Simulation summary

NiK$_2$Br$_5$ (I4mm)
functional: PBEsol
density: 3.637 g/cm³
mean distance to the nearest neighbour: 2.629 Å
lattice constant a: 7.409 Å
lattice constant c: 8.922 Å
mean distance from the K site to its 10 nearest neighbours: 3.509 Å

PbSnZn2Te4 (I-4)
functional: r2SCAN
density: 5.551 g/cm³
mean distance to the nearest neighbour: 2.777 Å
lattice constant a: 6.975 Å
lattice constant c: 11.89 Å
mean distance from the Pb site to its 4 nearest neighbours: 3.163 Å

TlPd$_2$Pt (C2/m)
functional: r2SCAN
density: 15.29 g/cm³
mean distance to the nearest neighbour: 2.846 Å
mean distance from Tl to its 12 nearest neighbours: 2.866 Å

Ga$_2$In$_2$AsP$_3$ (Pm)
functional: r2SCAN
density: 4.741 g/cm³
mean distance to the nearest neighbour: 2.422 Å
lattice constant a: 6.645 Å
lattice constant b: 4.034 Å
lattice constant c: 7.016 Å
β of the conventional cell: 90.10 °

Bi$_3$SbTe$_6$ (Cm)
functional: r²SCAN+D3(BJ)
density: 7.172 g/cm³
mean distance to the nearest neighbour: 3.054 Å
lattice constant a: 22.70 Å
lattice constant b: 4.344 Å
lattice constant c: 7.536 Å
β of the conventional cell: 109.3 °

La6N4TeS (C2/m)
functional: r2SCAN
density: 6.637 g/cm³
mean distance to the nearest neighbour: 2.672 Å
lattice constant a: 21.25 Å
lattice constant b: 3.872 Å
lattice constant c: 6.711 Å
β of the conventional cell: 108.1 °

cinnabar-type HgSe
functional: r2SCAN
density: 8.337 g/cm³
mean distance to the nearest neighbour: 2.507 Å
lattice constant a: 4.415 Å
lattice constant c: 9.897 Å
mean distance from the Hg site to its 4 nearest neighbours: 2.895 Å
observed: HgSe (sphalerite, F-43m): density 8.25 g/cm³

SrCa3Hg2Ge2 (P-4m2)
functional: r2SCAN
density: 5.940 g/cm³
mean distance to the nearest neighbour: 3.219 Å
lattice constant a: 5.324 Å
lattice constant c: 7.439 Å
mean distance from Sr to its 8 nearest neighbours: 3.304 Å
mean distance from Ca to its 8 nearest neighbours: 3.230 Å

NaKTeBr$_4$Cl$_2$ (C2)
functional: r2SCAN
density: 3.080 g/cm³
mean distance to the nearest neighbour: 2.724 Å
lattice constant a: 7.197 Å
lattice constant b: 12.51 Å
lattice constant c: 6.950 Å
β of the conventional cell: 91.06 °

Pt$_7$Co (Fm$\bar{3}$m)
functional: PBEsol
density: 20.25 g/cm³
mean distance to the nearest neighbour: 2.744 Å
lattice constant a: 7.760 Å
mean distance from the Pt site to its 12 nearest neighbours: 2.744 Å

AgLuBaSe$_3$ (Cmcm)
functional: HSE06
density: 6.823 g/cm³
mean distance to the nearest neighbour: 2.760 Å
lattice constant a: 4.237 Å
lattice constant b: 14.18 Å
lattice constant c: 10.65 Å
mean distance from the Lu site to its 6 nearest neighbours: 2.887 Å

AlInAsBi (Pmm2)
functional: r2SCAN
density: 5.880 g/cm³
mean distance to the nearest neighbour: 2.618 Å
lattice constant a: 4.348 Å
lattice constant b: 4.420 Å
lattice constant c: 6.254 Å
mean distance from the As site to its 4 nearest neighbours: 2.608 Å

BiZrLaO6 (P312)
functional: r2SCAN
density: 6.475 g/cm³
mean distance to the nearest neighbour: 2.147 Å
lattice constant a: 5.546 Å
lattice constant c: 5.151 Å
mean distance from the Bi site to its 6 nearest neighbours: 2.106 Å

RuSe2 (Pnnm)
functional: HSE06
remark: doubtful: two programs disagree under PBEsol
density: 7.974 g/cm³
observed: RuSe2 (pyrite, Pa-3): density 8.25 g/cm³

Ni$_4$TiSc (F$\bar{4}$3m)
functional: r2SCAN
density: 7.079 g/cm³
mean distance to the nearest neighbour: 2.520 Å
lattice constant a: 6.749 Å
mean distance from the Ti site to its 16 nearest neighbours: 2.829 Å

Pr$_2$LiS$_3$H (Immm)
functional: PBEsol
density: 5.227 g/cm³
mean distance to the nearest neighbour: 2.387 Å
lattice constant a: 3.858 Å
lattice constant b: 4.312 Å
lattice constant c: 14.74 Å
mean distance from the S site to its 2 nearest neighbours: 2.515 Å